polar orthorhombic (Pca21) Hf0.5Zr0.5O2 with Ba on 3.12% of the cation sites and W on 3.12% of the cation sites, stress-free, one quasi-random Hf15Zr15BaWO64 cell
functional: r²SCAN+rVV10
ρ: 8.226 g/cm^3
effective IR-active phonon frequency: 291 1/cm

bixbyite scandium oxide, nitrogen substitutional on oxygen (N_O), spin magnetic moments of 1 and 2 μB in charge states +4 and +3, respectively, metastable in charge state +4
functional: HISS
remark: may be a broken-symmetry spin state; one charge is never the lowest (negative U); an unsure charge correction; the host itself traps this carrier about as well; this method missed its lab check
(+4/+3) thermodynamic transition level above the valence band edge: 0.45 eV
(+4/+3) thermodynamic transition level below the conduction band edge: 6.21 eV

a 4-atom Fe cluster on Cu(100), lowest flat-lying form
functional: r²SCAN+rVV10
min. d(Fe–Fe), intracluster: 2.34 Å
shortest adsorbate–Cu(surface) distance: 2.40 Å
cluster net charge from Bader analysis: 0.78 e
net Hirshfeld spin moment of the cluster: 12.8 μB
energy to detach the cluster from the support with its shape held frozen (positive if bound): 8.57 eV

hydroxylated (0001) slab of hexagonal La₂O₃ (OH coverage: 10.0 nm⁻²), Mo atom (bonded to 2 O and 2 Cl, and to 2 O of the surface) of intact adsorbed MoO2Cl2, adsorbed at a surface density of 0.83 × 10¹⁴ per cm²
functional: r²SCAN+rVV10
remark: one of several forms of this termination; the surface is metastable, as it has a lower form; partly dissociated, with a bond stretched by over 18%; a bond of the surface opens
min. Mo-O bond distance: 1.71 Å
longest Mo–O bond length: 1.73 Å
min. Mo-Cl bond distance: 2.37 Å
longest Mo–Cl bond length: 2.68 Å
distance from Mo to the nearest surface O atom: 1.86 Å
longest Mo–O bond length to the surface: 2.43 Å

gas-phase abstraction Rh(cod)Cp + F → Rh(cyclo[CH2CH2CHCHCH2CHCHCH])Cp + HF, cod: 1,5-cyclooctadiene
functional: ωB97X-D3(BJ)
entropy of reaction at 298 K and 1 bar: 26.0 J/(mol K)
reaction zero-point energy change ΔE_ZPE: -13.1 kJ mol⁻¹

magnesium oxide [Fm3̄m], complex formed by a fluorine substitutional on oxygen and a gallium substitutional on magnesium (F_O–Ga_Mg), charge +1, spin 1/2, about C4v symmetry, nucleus: O with 5 Mg at 2.09 to 2.13 Å and 1 Ga at 2.15 Å, 2.15 Å from the atom with the most spin, mean of 4 alike
functional: PBEsol on HSE06 geometries
remark: this charge is never the stable one
isotropic ¹⁷O hyperfine constant A_iso: -102 MHz
¹⁷O anisotropic HFCC A_aniso (A∥ = A_iso + 2A_aniso): -12.1 MHz
e²qQ/h for ¹⁷O: -1.67 MHz
Voronoi atomic spin population ρ: 0.086 electrons

beta-gallium oxide [C2/m], complex formed by a calcium substitutional on gallium and a gallium vacancy (Ca_Ga–V_Ga), at Ga sites with 4 O neighbors (average 1.84 Å) and 4 O neighbors (average 1.84 Å), spin moment 3 μB in the +3 charge state and 4 μB in the +2 charge state
functional: DFT (r2SCAN)
remark: it has rearranged away from the named sites; the same atoms are lower as another defect; the spin is unsure; one charge is never the lowest (negative U); one vibration describes it poorly; one charge would lose its carrier to a band; the host also self-traps holes; such barriers missed their lab check, and real ones can be far lower
classical hole capture barrier at charge +2 from the configuration coordinate diagram: 1.16 eV

P-4m2 GaAlAs₂ with 3.4×10²⁰ Te atoms/cm³ occupying 1.56% of the As positions, ordered alloy, periodic array of neutral dopants, at the undoped r2SCAN lattice, site symmetry mm2
functional: DFT (r2SCAN)
remark: not checked against measurements
⟨d_NN⟩ around Te: 2.682 Å
shortest bond length around Te: 2.667 Å
length of the longest bond between tellurium and its nearest neighbours: 2.697 Å
displacement of the Te atom from its ideal lattice site: 0.01 Å
average bond length of the replaced host atom before doping: 2.457 Å

HF* on Al-terminated D0₂₃ (tI16) ZrAl₃(110)
functional: rev-vdW-DF2
remark: some starts fell apart, so it may be short-lived
vibrational zero-point energy change accompanying adsorption: 0.02 eV
net QTAIM charge on the adsorbate: -0.18 e
work-function difference between the surface with and without the adsorbate, one adsorbate per 1.47 nm²: 0.07 eV
highest unscaled harmonic adsorbate frequency ω_max: 3046 1/cm

bare 4H-SiC(112̄0), etch step CCl4(g) → CCl3 (on 1 Si) + Cl (on 1 Si), where the CCl3 is held only through its Cl, with no bond from its C to the surface (CCl4 breaking its C-Cl bond), simulation cell with a 1.07 nm² cross-section parallel to the surface
functional: rev-vdW-DF2//r²SCAN+rVV10
remark: not checked against measurements
barrier height measured from the adsorbed state: 0.00 eV
transition-state energy relative to the separated reactants: -0.83 eV
largest cumulative energy rise between any state and a later one on the reaction pathway: 0.00 eV

holmium-doped Hf₀.₅Zr₀.₅O₂ in the polar Pca2_1 phase, Ho on 18.8% of cation sites with compensating V_O on 4.69% of O sites, unstressed, one Hf₁₃Zr₁₃Ho₆O₆₁ special quasi-random structure, single-domain, long axis labelled 1, positive 3 along the polarization relative to the fluorite parent phase
functional: r²SCAN+rVV10
remark: not checked against measurements; the polar phase is strongly distorted; a more distorted form of the stress-free polar phase is lower; functionals disagree widely
piezoelectric coefficient d33: -0.4 pm/V
effective d33,f of a film clamped by its substrate, along c: -0.16 pm/V

OsAl [Pm3̄m], unsupported nanowire of diameter 0.96 nm with its axis along [100], made, 16 atoms per unit cell, composition Al₈Os₈
functional: PBEsol on rescaled r²SCAN geometries
remark: partly reconstructed from the ideal cut
density of states at the Fermi level: 0.868 states/(eV atom)

Ni(CH₂CHCH₂)₂* dissociation to Ni(CH₂CHCH₂)(CH₂CCH₂)* + H* on the (100) face of Ni-terminated δ-Ni₂Si, axes chosen so that b < a < c, carrying 4.8 I per nm², 1.05 nm² of surface per periodic cell
functional: harmonic transition-state theory on RPBE//rev-vdW-DF2
remark: close to its periodic image, so may depend on the cell's size; the barrier may be too high, as the path starts above the reactants' lowest state; the layer rearranges into a higher form than its reference, and a lower one may exist; may be too fast, as any rise to the separated fragments isn't counted; the reactant is unbound in this method, so this means little
log10(k_f/s⁻¹) at 200 °C: -7.1
log10(k_f/s⁻¹) at 300 °C: -3.7
log10(k_f/s⁻¹) at 400 °C: -1.3

OCH₃-terminated α-cristobalite SiO₂(101) at 4.9 OCH₃ nm⁻², etch step (*O)3Si(OCH3) + HF(g) + H2O(g) → (*O)2SiF(OCH3) + *OH + H2O(g) (HF breaking the Si-O back bond, with H2O as the proton's relay), computational cell spanning 1.63 nm² in the surface plane
functional: r²SCAN+rVV10
remark: the product has a lower form
calculated E_LUMO − E_HOMO of the reacted thin slab (surface states counted, any gas product removed): 6.17 eV

In-Ga-O in the amorphous phase (In:Ga at. ratio 1:5), Ga atom (bonded to 4 O at 1.80 to 1.88 Å), quenched sample no. 6, free of defects
functional: HSE06 on r²SCAN geometries
remark: such values missed their lab check; a learned potential made the glass
⁷¹Ga quadrupole coupling constant (C_Q): -16.3 MHz

near-interface As-Ga3 dangling bond for HfO₂ on GaAs(110), 1.2 Å into the GaAs from interface 2, the lower (110) face of GaAs against HfO2, total charge 0, reaction: As• + NH3 → As-NH2 + H
functional: DFT (r2SCAN)
remark: one path at one site in one model; the released atom ends up bonded, not free; not checked against measurements
reaction energy: 1.91 eV